First-principles data

Task: estimate the transition-state theory on r²SCAN+rVV10 (no better than guessing on published processes) result for the initial uptake of bis(ethylcyclopentadienyl)ruthenium after the inhibitor aniline (100 Pa; a layer with a one-molecule gap in each cell wherever it stays) on wurtzite CoO(0001) with 5.7 bridging OH per nm² (a model of cobalt's native oxide) versus methylated amorphous SiO2 (a model of SiOCH), with 2.8 Si-CH3 and 1.4 OH per nm² (precursor at 10 Pa) (remark: this method missed its lab check on sticking probabilities; first steps on ideal surfaces, not a film's selectivity; one patch of a glass that a learned potential made; the slab may have a lower form; this approach missed its lab check on selectivity; uptake on SiOCH is rough; uptake on oxidised Co is rough).
Answer: orders of magnitude in uptake-rate ratio, oxidized Co over SiOCH, at 250 °C -1.5